First-principles data

crystal, case, functional, remark, result
amorphous SiO2 surface bearing 4.1 OH groups per nm², "reaction O-H* + Mo(NtBu)2(NMe2)2 → O-Mo(NtBu)2(NMe2)* + HNMe2 (Mo(NtBu)2(NMe2)2 = bis(tert-butylimido)bis(dimethylamido)molybdenum) at a full inhibitor layer of acetic acid (bound by AcOH + OH* → C2H3O2* + H2O; 3.4 per nm²), slab cell with a surface area of 1.45 nm²", r2SCAN+rVV10, an unconfirmed saddle; one patch of a glass that a learned potential made; the slab has a lower form, Bader charge of the reacting O atom at the transition state -1.52 e; Bader charge of the reacting H atom at the transition state 0.60 e; Bader charge of the reacting Mo atom at the transition state 2.29 e; Bader charge of the reacting N atom at the transition state -1.16 e
amorphous Al2O3 surface bearing 7.2 OH groups per nm², "reaction O-H* + Hf(NMe2)4 → O-Hf(NMe2)3* + HNMe2 (Hf(NMe2)4 = tetrakis(dimethylamido)hafnium) at a full inhibitor layer of acetylacetone (enol) (bound by Hacac + OH* → C5H7O2* + H2O; 3.6 per nm²), less one molecule per cell,, slab cell with a surface area of 1.11 nm²", r2SCAN+rVV10, an unconfirmed saddle; one patch of a glass that a learned potential made; the slab has a lower form, Bader charge of the reacting O atom at the transition state -1.47 e; Bader charge of the reacting H atom at the transition state 0.53 e; Bader charge of the reacting Hf atom at the transition state 2.50 e; Bader charge of the reacting N atom at the transition state -1.29 e